compound; space group; functional; hole effective mass (harmonic mean over directions) [m₀]
cubic Ba₂CaH₆; Fm3̄m; r2SCAN+D3(BJ); 2.397